First-principles data

| compound | case | theory | remark | result |
|---|---|---|---|---|
| low-density a-InGaZnO₄ (ρ = 5.53 g/cm³) | Zn atom (bonded to 4 O at 1.93 to 2.02 Å), melt-quench model no. 6, without defects | HSE06 on r2SCAN geometries | such values missed their lab check; a learned potential made the glass | electric quadrupole interaction constant C_Q(⁶⁷Zn) -27.6 MHz |
| indium zinc oxide (amorphous, 1 In per 1 Zn) | Zn atom (bonded to 4 O; 3.04 Å from the defect) at an O vacancy holding two H (charge 0; as two H on metals; the missing O was bonded to 4 In; nearest metals In at 2.1 Å, In at 2.2 Å, In at 2.2 Å, In at 2.3 Å and Zn at 3.5 Å) | DFT-r2SCAN | such values missed their lab check; a learned potential made the glass | electric quadrupole interaction constant C_Q(⁶⁷Zn) 23.9 MHz; quadrupole asymmetry parameter η 0.41 |
| gallium zinc oxide (amorphous, 1 Ga per 2 Zn) | Zn atom (bonded to 4 O at 1.94 to 2.13 Å), melt-quench model no. 2, without defects | r2SCAN with semicore states | such values missed their lab check; a learned potential made the glass | electric quadrupole interaction constant C_Q(⁶⁷Zn) 32.8 MHz |
| amorphous Ga-Zn oxide (Ga:Zn = 1:1) | Zn atom (bonded to 3 O; to 4 O without the defect; 2.94 Å from the defect) at an O vacancy holding two H (charge +2; as one H on metal and a hydroxyl; the missing O was bonded to 2 Ga and 2 Zn; nearest metals Ga at 1.8 Å, Zn at 2.6 Å, Zn at 2.9 Å, Ga at 3.0 Å and Zn at 3.1 Å) | LAK on r2SCAN geometries | such values missed their lab check; a learned potential made the glass | electric quadrupole interaction constant C_Q(⁶⁷Zn) 47.3 MHz |
| amorphous multicomponent oxide with In, Ga and Zn cations in a mole ratio of 1:1:4 | Zn atom (bonded to 4 O; to 5 O without the defect; 2.69 Å from the defect) at interstitial H (charge +1; as a hydroxyl; nearest metals Ga at 2.5 Å, Zn at 2.5 Å, Zn at 2.6 Å, Zn at 2.7 Å and In at 2.8 Å) | HSE06 on r2SCAN geometries | such values missed their lab check; a learned potential made the glass | electric quadrupole interaction constant C_Q(⁶⁷Zn) 16.7 MHz |
| amorphous multicomponent oxide with In, Ga and Zn cations in a mole ratio of 1:3:2 | Zn atom (bonded to 4 O; 3.43 Å from the defect) at an O vacancy (charge +2; the missing O was bonded to 1 In, 1 Ga and 1 Zn; nearest metals In at 2.4 Å, Zn at 2.4 Å, Ga at 3.2 Å, Ga at 3.3 Å and In at 3.4 Å) | DFT-r2SCAN | such values missed their lab check; a learned potential made the glass; includes a lasting rearrangement of the glass | electric quadrupole interaction constant C_Q(⁶⁷Zn) 28.0 MHz; quadrupole asymmetry parameter η 0.21 |
| indium zinc oxide (amorphous, 1 In per 5 Zn) | Zn atom (bonded to 4 O at 1.92 to 2.23 Å), melt-quench model no. 2, without defects | DFT-r2SCAN | such values missed their lab check; a learned potential made the glass | electric quadrupole interaction constant C_Q(⁶⁷Zn) 22.5 MHz; quadrupole asymmetry parameter η 0.86 |
| amorphous multicomponent oxide with In, Ga and Zn cations in a mole ratio of 1:1:2 | Zn atom (bonded to 4 O at 1.94 to 2.04 Å), melt-quench model no. 3, without defects | DFT-r2SCAN | such values missed their lab check; a learned potential made the glass | electric quadrupole interaction constant C_Q(⁶⁷Zn) -12.8 MHz; quadrupole asymmetry parameter η 0.88 |